Simulation summary

fluorinated m-HfO₂(1̄11) slab with F coverage of 18.3 nm⁻², recoil ejection of O from the surface, kick 50° from the outward normal at a random open azimuth to the O atom with 3 O-Hf bonds to the surface, 1.84 Å below the highest atom, 1.31 nm² cell at 0 K, single trajectory after a 14.48 eV recoil / r²SCAN molecular dynamics / backward pull on the O atom 70.88 fs into the trajectory 0.03 eV/Å / backward pull on the O atom 85.28 fs into the trajectory 0.03 eV/Å